1. Ca2Ni7AlP3 (I-4m2): DFT-r2SCAN atomic volume 13.7 A^3/atom
2. C6H2O2Br4 (P2_1/c): r2SCAN+rVV10 atomic volume 15.8 A^3/atom